With r²SCAN, we obtain for MgIrPdZn [F-43m] an ε_2 at 3 eV excluding the intraband (Drude) term of 8.9 and an ε_2 at 5 eV excluding the intraband (Drude) term of 6.0.
Calculations on KTh2Se6 [Immm] with r2SCAN+rVV10 yield an ε_2 at 0.5 eV excluding the intraband (Drude) term of 0.00, an ε_2 at 0.75 eV excluding the intraband (Drude) term of 0.00, an ε_2 at 1 eV excluding the intraband (Drude) term of 0.00, an ε_2 at 1.25 eV excluding the intraband (Drude) term of 0.00, an ε_2 at 1.5 eV excluding the intraband (Drude) term of 0.42 and an ε_2 at 2 eV excluding the intraband (Drude) term of 1.5.
With r²SCAN, we obtain for Ni4RhPt [P4/mmm, #123] an ε_2 at 3 eV excluding the intraband (Drude) term of 11 and an ε_2 at 5 eV excluding the intraband (Drude) term of 5.2.
With r²SCAN, we obtain for Ti2PdSi2 [P4/mbm, #127] an ε_2 at 0.5 eV excluding the intraband (Drude) term of 55, an ε_2 at 0.75 eV excluding the intraband (Drude) term of 39, an ε_2 at 1 eV excluding the intraband (Drude) term of 44, an ε_2 at 1.25 eV excluding the intraband (Drude) term of 28, an ε_2 at 1.5 eV excluding the intraband (Drude) term of 24 and an ε_2 at 2 eV excluding the intraband (Drude) term of 19.
With r²SCAN, we obtain for Mn3Fe [Pmmm, #47] an ε_2 at 3 eV excluding the intraband (Drude) term of 18 and an ε_2 at 5 eV excluding the intraband (Drude) term of 7.4.
With r²SCAN, we obtain for LaPt2InSi [P4/nmm, #129] an ε_2 at 0.5 eV excluding the intraband (Drude) term of 80, an ε_2 at 0.75 eV excluding the intraband (Drude) term of 43, an ε_2 at 1 eV excluding the intraband (Drude) term of 22, an ε_2 at 1.25 eV excluding the intraband (Drude) term of 13, an ε_2 at 1.5 eV excluding the intraband (Drude) term of 11 and an ε_2 at 2 eV excluding the intraband (Drude) term of 13.
Calculations on SrCuZn2Al [Imm2, #44] with r²SCAN yield an ε_2 at 3 eV excluding the intraband (Drude) term of 6.9 and an ε_2 at 5 eV excluding the intraband (Drude) term of 4.4.
With r²SCAN, we obtain for Zr5Mn4In [P4/mmm] an ε_2 at 0.5 eV excluding the intraband (Drude) term of 64, an ε_2 at 0.75 eV excluding the intraband (Drude) term of 61, an ε_2 at 1 eV excluding the intraband (Drude) term of 45, an ε_2 at 1.25 eV excluding the intraband (Drude) term of 30, an ε_2 at 1.5 eV excluding the intraband (Drude) term of 24 and an ε_2 at 2 eV excluding the intraband (Drude) term of 19.
With r²SCAN, we obtain for CuPdSe [C2/m, #12] an ε_2 at 3 eV excluding the intraband (Drude) term of 9.4 and an ε_2 at 5 eV excluding the intraband (Drude) term of 6.1.
With r²SCAN, we obtain for Ti2PdSn [P4/mmm] an ε_2 at 0.5 eV excluding the intraband (Drude) term of 34, an ε_2 at 0.75 eV excluding the intraband (Drude) term of 39, an ε_2 at 1 eV excluding the intraband (Drude) term of 32, an ε_2 at 1.25 eV excluding the intraband (Drude) term of 28, an ε_2 at 1.5 eV excluding the intraband (Drude) term of 23 and an ε_2 at 2 eV excluding the intraband (Drude) term of 16.
Calculations on KNa2Hg4 [I4/mmm, #139] with r²SCAN yield an ε_2 at 3 eV excluding the intraband (Drude) term of 13 and an ε_2 at 5 eV excluding the intraband (Drude) term of 2.5.
Calculations on Mg2Pd8Al [C2/m, #12] with r²SCAN yield an ε_2 at 3 eV excluding the intraband (Drude) term of 10 and an ε_2 at 5 eV excluding the intraband (Drude) term of 5.4.
With r²SCAN, we obtain for TiNbRu [Cmcm, #63] an ε_2 at 3 eV excluding the intraband (Drude) term of 27 and an ε_2 at 5 eV excluding the intraband (Drude) term of 14.
Calculations on Mg2Ni2AgZn5 [P4/mbm, #127] with r²SCAN yield an ε_2 at 0.5 eV excluding the intraband (Drude) term of 133, an ε_2 at 0.75 eV excluding the intraband (Drude) term of 71, an ε_2 at 1 eV excluding the intraband (Drude) term of 42, an ε_2 at 1.25 eV excluding the intraband (Drude) term of 27, an ε_2 at 1.5 eV excluding the intraband (Drude) term of 22 and an ε_2 at 2 eV excluding the intraband (Drude) term of 15.
With r²SCAN, we obtain for Mn2NiPtN [P4/mmm, #123] an ε_2 at 0.5 eV excluding the intraband (Drude) term of 26, an ε_2 at 0.75 eV excluding the intraband (Drude) term of 26, an ε_2 at 1 eV excluding the intraband (Drude) term of 26, an ε_2 at 1.25 eV excluding the intraband (Drude) term of 31, an ε_2 at 1.5 eV excluding the intraband (Drude) term of 28 and an ε_2 at 2 eV excluding the intraband (Drude) term of 20.
With r²SCAN, we obtain for Ba4Pd3Zn [Pmm2, #25] an ε_2 at 0.5 eV excluding the intraband (Drude) term of 41, an ε_2 at 0.75 eV excluding the intraband (Drude) term of 21, an ε_2 at 1 eV excluding the intraband (Drude) term of 15, an ε_2 at 1.25 eV excluding the intraband (Drude) term of 17, an ε_2 at 1.5 eV excluding the intraband (Drude) term of 17 and an ε_2 at 2 eV excluding the intraband (Drude) term of 10.